First-principles data

Crystal	Symmetry	Case	Method	Remark	Result
Ba₂CdSe₂F₂	P-4m2, No. 115	-	GGA-PBEsol	-	Debye temperature from elastic wave velocities 239.2 K
Sc₄In₃N₇	R3m, No. 160	-4.5% uniaxial strain along [0001], other dimensions held	DD-r²SCANH	-	theoretical energy band gap 2.01 eV
Sc₂PdAg	Fm-3m, No. 225	-	GGA-PBEsol	without LO-TO splitting	highest optical phonon frequency at Γ 229 cm-1
BaPbS₂	Pm, No. 6	-	r²SCAN	-	volume 30.8 Å³ per atom
TiMoInC	P-6m2, No. 187	-	GGA-PBEsol	without LO-TO splitting	highest optical phonon frequency at Γ 680 cm-1
CdHg₂Mn₂O₅	R3m, No. 160	-	CHGNet 0.3.0 (machine-learned potential)	-	volume 16.4 Å³ per atom
RbBrF₆	R-3m, No. 166	-	r²SCAN	-	lowest zone-centre optic mode frequency (negative when imaginary) -39.48 cm-1; orientationally averaged electronic relative permittivity εr,∞ 2.341; long-wavelength refractive index n∞ averaged over polarisation directions 1.530; birefringence (ne − no) 0.032
La4SnGe3	Cm	-2% biaxial strain in the (010) plane	PET-OMat-S (machine-learned potential)	-	lowest zone-centre optic mode frequency (negative when imaginary) 52.94 cm-1